Calculated properties

Task: estimate the HSE06 on r2SCAN geometries result for an In atom (bonded to 6 O; 2.50 Å from the defect) at an O vacancy holding two H (charge +2; as one H on metal and a hydroxyl; the missing O was bonded to 2 Ga and 1 Zn; nearest metals Ga at 2.0 Å, Zn at 2.1 Å, Ga at 2.5 Å, Ga at 3.1 Å and In at 3.4 Å) in a-InGaZnO₄ (remark: such values missed their lab check, which had only other elements; a learned potential made the glass).
Answer: ¹¹⁵In nuclear quadrupole coupling constant (C_Q) 130 MHz